Ge2ZrNbO6 (space group P4/mmm) was studied in SevenNet-0 (machine-learned potential), where its minimum optical phonon frequency ω_min at the Γ point (imaginary modes negative) equals -340.6 cm⁻¹.
ReO3-type tungsten trioxide was studied in WC, where its minimum optical phonon frequency ω_min at the Γ point (imaginary modes negative) equals -242.6 cm⁻¹.
PbCdSeTe (space group R3m) was studied in SevenNet-0 (machine-learned potential), where its cell volume per atom equals 29.1 A^3/atom.
PdPb2 (space group I4/mcm) (+1.5% [001] uniaxial strain) was studied in DFT-PBEsol, where its density of states N(E) averaged over approximately E_F ± 0.2 eV equals 0.517 states/eV per atom.
rock-salt TiC (space group Fm-3m) (at 7.5 GPa) was studied in MACE-MPA-0 (machine-learned potential) (remark: without LO-TO splitting), where its highest optical phonon frequency at Γ equals 489 cm⁻¹.
Within DFT-PBE, Li2TiMoO6 (space group R3) is found to have a lattice parameter a of 5.108 Å, a cell length c of 13.76 Å, a density ρ of 4.063 g/cm3, an average nearest-neighbor distance of 1.869 Å, a shortest center-to-vertex distance in the Mo coordination polyhedron of 1.805 Å and a longest Mo–X distance (X = first-shell neighbor) of 1.805 Å.
Within DFT-PBE, HfSnSe4 (space group Cmmm) is found to have a cell volume per atom of 27.7 A^3/atom.
Within DFT-PBE, RuNi (space group R-3m) (+1.5% biaxial strain in the (0001) plane) is found to have a density of states N(E) averaged over approximately E_F ± 0.2 eV of 1.425 states/eV per atom, a Fermi velocity averaged over the Fermi surface of 3.535 10⁵ m/s, a strain energy E_s of 8.985 meV atom⁻¹ and a mean in-plane stress σ_∥ (positive = tensile) of 7.637 GPa.
Within PBE+D3(BJ), Au2Cu (space group P-3m1) ((0001) biaxial strain, ε_∥ = +1.5%, ε_⊥ = 0) is found to have a density of states N(E) averaged over approximately E_F ± 0.2 eV of 0.294 states/eV per atom, a Fermi velocity averaged over the Fermi surface of 11.12 10⁵ m/s, a strain energy E_s of 7.477 meV atom⁻¹ and a mean in-plane stress σ_∥ (positive = tensile) of 4.827 GPa.
Within DFT-PBEsol, VPtSi (space group F-43m) is found to have a ΔH_f of -0.47 eV/atom.
Within DFT-r2SCAN, Cr2CoPb (space group Fm-3m) (remark: doubtful: it includes the strain energy of another functional's geometry) is found to have a ΔH_f of 0.44 eV/atom.
Within SevenNet-l3i5 (machine-learned potential), VWCN (space group Pmm2) is found to have a cell volume per atom of 9.7 A^3/atom.
Within DFT (LDA), ordered MoS1.75Se0.25 (space group P3m1) is found to have a hole conductivity effective mass (directional harmonic mean) of 0.889 m_0.
Within DFT-r2SCAN, ordered Si0.5Ge0.5 (space group P6_3/mmc) is found to have a compression modulus of 80 GPa.
Co2PtSi6 (space group P-3m1) (at the lattice parameters of Co2NiSi6) was studied in DFT-r2SCAN, where its density of states N(E) averaged over approximately E_F ± 0.2 eV equals 0.204 states/eV per atom.
Within PET-OMat-S (machine-learned potential), PtAgCuIn (space group Pmmm) is found to have a ΔH_f of -0.17 eV/atom.